1. La₂FeSiO₆ (P1̄): DFT-r2SCAN (remark: not the ground state) magnetic moment per atom 0.4 μB/atom
2. ZnGeN2 (P21/c), +1% uniaxial strain along [100]: HSE06@PBE computed minimum vertical band gap 2.751 eV [expt.: ZnGeN2 (Pna21): band gap = 3.4 eV (vapor-liquid-solid grown, photoluminescence)]
3. FeAgSnSb (Pmn2₁): DFT-PBE density of states within about 0.2 eV of the Fermi energy 0.797 states/eV per atom, spin polarization P close to the Fermi level -38.87 %, largest single-site spin moment (m_max) 2.244 μ_B
4. WMoSSe₃ (Cm), -2.4% equibiaxial strain in (100): PBE+D3(BJ) energy difference ΔE with respect to the unstrained lattice 17.56 meV atom⁻¹, direction-averaged in-plane stress σ_ip (positive for tension) -6.346 GPa
5. Sn₄SSeTe₂ (P2/m), using the Pb₄SSeTe₂ cell parameters: DFT-PBE G_VRH 23.28 GPa, isotropic Young's modulus in the Voigt–Reuss–Hill (VRH) scheme 56.24 GPa
6. WMo7Ir5Pt3 (Pm), +1% uniaxial strain along [001]: MACE-MPA-0 (machine-learned potential) average volume per atom 15 Å³ per atom
7. TiMo (Pm3̄m): optB88-vdW average volume per atom 16 Å³ per atom
8. SnCuO₂, atomically thin sheet, uniaxial strain of +1.6% parallel to the shortest primitive vector: DFT-PBEsol (remark: doubtful) vacuum work function 5.2 eV